DFT results

| compound | space group | system | functional | remark | result |
|---|---|---|---|---|---|
| TiSi2 | Fddd | dissolved Os, rich limits set by the pure elements or spontaneous vacancies, ignoring other compounds | PBEsol on r2SCAN geometries | the same calculation in r2SCAN missed its lab check | equilibrium activation energy of diffusion by Ti vacancies, from its most stable site (Ti-rich) 8.40 eV; equilibrium activation energy of diffusion by Ti vacancies, from its most stable site (Si-rich) 6.39 eV |
| pentatitanium trisilicide | P63/mcm | Ge in solid solution, rich limits from the elemental reference phases or the onset of spontaneous vacancy formation, neglecting secondary compound phases | DFT-r2SCAN | this method missed its lab check; this route is in doubt | equilibrium activation energy of diffusion by Ti vacancies, from its most stable site (Ti-rich) 9.35 eV; equilibrium activation energy of diffusion by Ti vacancies, from its most stable site (Si-rich) 4.82 eV |
| titanium(IV) carbide | Fm-3m | Li in solid solution, rich limits from the elemental reference phases or the onset of spontaneous vacancy formation, neglecting secondary compound phases | PBEsol on r2SCAN geometries | the same calculation in r2SCAN missed its lab check; this route is in doubt | equilibrium activation energy of diffusion by Ti vacancies, from its most stable site (Ti-rich) 9.22 eV; equilibrium activation energy of diffusion by Ti vacancies, from its most stable site (C-rich) 7.88 eV |
| titanium monosilicide | Pnma | Sc in solid solution, rich limits from the elemental reference phases or the onset of spontaneous vacancy formation, neglecting secondary compound phases | RPBE on r2SCAN geometries | the same calculation in r2SCAN missed its lab check | equilibrium activation energy of diffusion by Ti vacancies, from its most stable site (Ti-rich) 6.07 eV; equilibrium activation energy of diffusion by Ti vacancies, from its most stable site (Si-rich) 4.59 eV |